Calculated properties

Task: estimate the LAK on r2SCAN geometries result for P42/mnm SnO2 containing 8.6×10²⁰ W atoms/cm³ in place of 3.12% of the Sn atoms (periodic neutral impurities, r2SCAN lattice of the undoped host, spin-orbit coupling neglected) (remark: not checked against measurements).
Answer: mean energy of the minority-spin W d level in the conduction band (above the valence band edge) 3.96 eV, bottom of the minority-spin W d level in the conduction band (above the valence band edge) 3.77 eV, top of the minority-spin W d level in the conduction band (above the valence band edge) 4.23 eV, occupation of the minority-spin W d state in the CB 0.0 % and share on W of the minority-spin W d level in the conduction band 63 %